Calculations on GeSeTa2Te [#156] with r²SCAN+D3(BJ) yield a K0 of 54 GPa.

Calculations on CdIn2Zr5 [#139] with PET-OMat-S (machine-learned potential) yield a K0 of 92 GPa.